GeMnZr in P-62m, up-up-down spin configuration
functional: AM05
mean density of states in a window of roughly ±0.2 eV centred on EF: 1.024 states/eV per atom
electron spin polarization in an energy window around EF: -6.00 %
maximum atom-resolved spin moment: 2.251 Bohr magnetons
E − E(FM start): 45.19 meV per Mn atom

SrSi4O9 in P-6c2
functional: SevenNet-l3i5 (machine-learned potential)
remark: without LO-TO splitting
maximum zone-center phonon frequency (no LO-TO splitting): 1129 cm^-1